| Crystal | Space group | Method | E_f [eV/atom] | observed |
|---|---|---|---|---|
| HgGa2Te2 | R-3m | vdW-DF3-opt2 | -0.2 | - |
| Cs3Na(O2)4 | I-42m | r2SCAN+rVV10 | -0.9 | - |
| LaNiCd | Cmcm | r²SCAN | -0.3 | - |
| Sr16Y7Bi8SiO48 | No. 2 | r2SCANh | -2.6 | - |
| Na2P2S6 | No. 11 | r²SCAN | -0.7 | - |
| Sm2Co15Ga2 | No. 166 | r²SCAN | -0.1 | - |
| Sc11Ga20RuO48 | No. 1 | r²SCAN | -2.6 | - |
| Mg2Ir5GaB2 | No. 127 | r²SCAN | -0.6 | - |
| Na2Ti2Si2O9 | No. 60 | r2SCAN+U | -3.0 | - |
| SrO2 | No. 139 | r2SCAN+rVV10 | -2.2 | formation enthalpy = -641.42 kJ/mol (298 K) |
| Sc3Rh5B2 | No. 127 | r2SCAN+rVV10 | -0.9 | - |
| Sr3IrO6 | No. 14 | r²SCAN | -2.3 | - |